{"formula": "BaBi2O4", "sg": "I4/mmm", "xc": "r2SCAN+rVV10", "mass density [g/cm³]": 8.00, "E_compound − E_competing phases [meV/atom]": 129, "atomization energy per atom [eV atom⁻¹]": 4.42}
{"formula": "LiNiP", "sg": "P4/nmm", "xc": "r2SCAN", "mass density [g/cm³]": 4.03, "atomization energy per atom [eV atom⁻¹]": 3.86, "DOS(E_F) [per eV per atom]": 0.65}
{"formula": "Al2Eu3P4", "sg": "C2/c, no. 15", "xc": "r2SCAN", "mass density [g/cm³]": 4.97, "atomization energy per atom [eV atom⁻¹]": 4.23, "DOS(E_F) [per eV per atom]": 0.07, "measured": "Al2Eu3P4 (phase not stated): density 4.858 g/cm³ (single crystal, 200 K, X-ray density, X-ray diffraction)"}
{"formula": "AlAsO4", "sg": "C222_1, no. 20", "xc": "r2SCAN", "mass density [g/cm³]": 3.03, "E_compound − E_competing phases [meV/atom]": 12, "measured": "AlAsO4 (alarsite, P3121): density 3.32 g/cm³"}